First-principles data

L12 Cu3Ag(111) surface [Pm-3m], 4.3 Å film by r2SCAN+rVV10 (remark: doubtful: it includes the strain energy of another functional's geometry) -> surface energy 1.51 J/m2
orthorhombic Ti4Pb3SrO12 [Amm2], neutral missing O atom (v_{O}) (site 3 of 5), 40-atom cell, from the pure elements by AM05 (remark: doubtful: it includes the strain energy of another functional's geometry) -> defect formation energy 5.27 eV
rhombohedral NiMgO3 [R-3] by GGA-PBEsol -> volume 9.3 Å³/atom
monoclinic SnPb3S4(010) surface [P2_1/m], 10.3 Å film by LDA -> electron affinity 3.94 eV
monoclinic NbTiSi4 [C2/m], neutral missing Ti atom (v_{Ti}), 36-atom cell, from the pure elements by BEEF-vdW (remark: doubtful: it includes the strain energy of another functional's geometry) -> defect formation energy 2.06 eV
monoclinic Sc6Te3SeS2 [C2/m], neutral missing Te atom (v_{Te}) (site 1 of 2), 36-atom cell by GGA-PBEsol -> density of states within about 0.4 eV of the Fermi level 0.523 states/eV per atom
Sr2NiGe [R3m], neutral Sr vacancy (site 1 of 2), 28-atom cell by r²SCAN -> mean outward shift of the defect site's first shell of neighbours 0.002 Å, largest shift of a host atom 0.063 Å
orthorhombic MnBa2Si3 [Fmmm] by SevenNet-0 (machine-learned potential) -> shear modulus (Hill average) 20.85 GPa, Young's modulus (Hill average) 54.03 GPa, highest zone-centre vibration of the computed cell 313.7 cm⁻¹, Poisson's ratio (Hill average) 0.296, longitudinal speed of sound in a polycrystal 4.048 km/s, transverse speed of sound in a polycrystal 2.180 km/s
orthorhombic GaAg4Au [Amm2], neutral missing Au atom (v_{Au}), 36-atom cell, from the pure elements by vdW-DF2 (remark: doubtful: it includes the strain energy of another functional's geometry) -> defect formation energy -0.31 eV
Ta2WN3 [P-6m2], neutral N vacancy (next to 6 Ta), 24-atom cell by r²SCAN -> density of states within about 0.4 eV of the Fermi level 0.339 states/eV per atom
orthorhombic Fe4EuCaSi4 [Cmmm] by GGA-PBEsol -> mean distance from Eu to its 16 nearest neighbours 3.101 Å
In7P2Sb5 [Cm], neutral In-on-Sb antisite (site 4 of 5), 42-atom cell by GGA-PBEsol (remark: doubtful) -> net spin moment of the cell 0.356 μB, largest spin moment on one atom 0.040 μB